First-principles data

1. substitutional Mo on the Zr site in amorphous Ni$_{50}$Zr$_{50}$, unweighted average over sites: PBEsol on r2SCAN geometries (remark: not checked against measurements; a learned potential made the glass; only 1 site gave a value; sites were chosen for an easy hop of the host's atom) defect-pair binding energy with a neighbouring V_Zr (positive: attractive, negative: repulsive) -0.13 eV, migration barrier into a neighboring Zr vacancy 0.94 eV